HSE06 hybrid DFT gives an O vacancy near the interface of nitrided SiO2 on 4H-SiC(11-20) (0.6 Å into the amorphous SiO2 from interface 1, at a site bonded to 2 Si, Fermi level at the VBM of 4H-SiC, against O2 molecules) (remark: one site in one model; not checked against measurements) a formation energy (q = +2) of 5.34 eV, a formation energy (q = +1) of 5.67 eV, a formation energy (q = 0) of 5.83 eV and a formation energy (q = -1) of 10.62 eV.

r2SCAN meta-GGA gives an In vacancy near the interface of Al2O3 on In0.5Ga0.5As(110) (2.6 Å into the In0.5Ga0.5As from interface 2, the lower (110) face of In0.5Ga0.5As against Al2O3, at a site bonded to 4 As, Fermi level at the VBM of In0.5Ga0.5As, against tetragonal In) (remark: one site in one model; includes a wider rearrangement of the stack; the carrier is trapped on other atoms nearby; the defect moves or rebonds away from this site; not converged with the cell's size; an unsure charge correction; not checked against measurements) a formation energy (q = -2) of 1.94 eV.